Simulation summary

- tetragonal MnNiRh$_{14}$ in P4/mmm: r2SCAN meta-GGA local magnetic moment on Mn -3.67 μ_B, local magnetic moment on Ni 0.95 μ_B
- trigonal Mg$_{4}$CdTe$_{5}$ in P3m1: r2SCAN+rVV10 B$_{0}$ 39 GPa